InAl<sub>2</sub>As<sub>3</sub> [P3m1], under uniaxial strain of +2.4% in the [0001] direction by DFT-PBEsol -> lowest zone-center optical phonon frequency (negative if imaginary) 47.80 cm-1
WTaSe2Te2 [P3m1] by PBE+D3(BJ) -> volume per atom 22.6 Å³/atom
infinite-layer CaFeO<sub>2</sub> [P4/mmm], lattice fixed to that of CaCuO<sub>2</sub> by DFT-PBEsol (remark: doubtful) -> C<sub>11</sub> 285.4 GPa
ordered Sn<sub>0.375</sub>Si<sub>0.625</sub> [C2/c], under uniaxial strain of -1.2% in the [100] direction by DFT-PBE -> m<sub>h</sub>* (harmonic average over directions) 0.132 mₑ, E<sub>strained</sub> − E<sub>unstrained</sub> 1.274 meV per atom, uniaxial stress (+ tensile, − compressive) -1.317 GPa